Calculated properties

1. a-InGaZnO4 obtained at a quenching rate of 270 K ps⁻¹, H atom (of a hydroxyl; nearest O at 0.973 and 2.20 Å; its O has In at 2.12 Å (which has 5 O), Zn at 2.17 Å (5 O), In at 2.37 Å (6 O)) at interstitial H (charge +1; as a hydroxyl; nearest metals Ga at 2.6 Å, Zn at 2.7 Å, In at 2.7 Å, In at 3.0 Å and In at 3.0 Å): HSE06 on r²SCAN geometries (remark: such values missed their lab check, which had only other elements; a learned potential made the glass; includes a lasting rearrangement of the glass) quadrupole coupling C_Q of ²H 0.274 MHz, field-gradient asymmetry η 0.02